compound  space group  case  functional  remark  result  experiment
CoLaSn₂(1 0 0)  Cmcm, #63  -  r2SCAN  -  surface energy 1.0 J/m2  -
As₃LaZn₃(0001)  P-3m1, #164  -  r2SCAN  -  work function φ 5.2 eV  -
Ag₂STe₂(0 0 1)  C2/m, #12  -  r2SCAN  -  H adsorption energy (r2SCAN) -0.01 eV; r²SCAN adsorption energy of CO -0.20 eV; difference in adsorption energy (H minus CO) at the r2SCAN level 0.19 eV  -
BeMgS₂  Pna2₁, #33  -  r2SCAN  -  bulk modulus K 76 GPa  -
Ba₃O₆RbTa  R-3c, #167  -  r²SCAN0  -  volume per atom 18 A^3/atom  -
CuLi₂NdOSTe  Pmmn, #59  -  HSE06  4f levels left out  calculated bandgap energy 2.7 eV  -
Nb₂PbS₄Sn  P3m1, #156  -  r2SCAN  -  modulus of rigidity 18 GPa; elastic modulus 49 GPa  -
Sn  Ia-3, #206  -  PBEsol  -  modulus of rigidity 14 GPa; elastic modulus 38 GPa  Sn (I41/amd): shear modulus = 20 GPa; Sn (β, I41/amd): Young's modulus = 54 GPa
In₂N₃Ti₄  R-3m, #166  -  r2SCAN  -  magnetization M 0.0 Bohr magnetons per atom  -
AlMnSi  P4/nmm, #129  -  PBEsol  -  calculated smallest direct gap 0.81 eV  -
O₁₅S₂Te₃(1 0 0)  C2/c, #15  -  r²SCAN+D4  -  ionisation energy 9.7 eV  -
Li2ZnSnS4  Pc  (101) surface  r2SCAN  -  surface energy 0.5 J/m2  -
As₂Mn₁₁O₁₆  C2/m, #12  -  r²SCAN+U  -  ΔHf -1.9 eV atom⁻¹  -
YHf2VO8  I-42m  -  r2SCAN  -  volume per atom 12 A^3/atom  -
ordered Ga₀.₅Al₀.₅Sb(1 0 2)  I-42d, #122  -  r2SCAN  -  surface energy 0.6 J/m2  -
Co₃MnNbSi(0001)  R3m, #160  -  r2SCAN  -  surface energy 2.5 J/m2  -
Al₃ScTi₂(1 0 0)  Cmmm, #65  -  PBEsol  -  surface energy 1.6 J/m2  -
Pb₂S₃Tl₂  R-3m, #166  -  rev-vdW-DF2  -  magnetization M 0.0 Bohr magnetons per atom  -
Ir₅Si₃  R-3m, #166  hydrogen interstitial defect (Hᵢ)  r2SCAN  -  Eb of one added H atom -0.41 eV; volume change on inserting one H atom 1.9 Å3; change in total cell magnetisation on addition of one hydrogen atom 0.00 Bohr magnetons  -
MgTh2O4Se  P4/mmm  -  r2SCAN  -  magnetization M 0.0 Bohr magnetons per atom  -
Sr4PtBO3N  P4/nmm  (110) surface  r²SCAN+rVV10  -  surface energy 0.8 J/m2  -
Ca₃CdS₄  Pm-3m, #221  -  r2SCAN  -  bulk modulus K 65 GPa  -
ordered Ba₀.₇₅Ca₀.₂₅UPt₂  Cmm2, #35  -  r2SCAN  -  magnetization M 0.0 Bohr magnetons per atom  -
Au₈Ba₃Pt₇(0 1 1)  Cmmm, #65  -  r2SCAN  -  work function φ 4.2 eV  -